r²SCAN ΔSCF run on zinc-blende CdTe (space group F-43m), Ag on Cd's site next to a vacancy of Te, charge +1, atom: Cd with 3 Te at 2.76 to 2.77 Å, 3.5 Å from the defect (remark: such values missed their lab check, which had only other elements) finished: core-level Cd 3d binding-energy shift (relative to the perfect crystal) = 0.75 eV, initial-state part of the Cd 3d shift (relative to the perfect crystal) = 0.67 eV, final-state (screening) part of the Cd 3d shift (relative to the perfect crystal) = 0.08 eV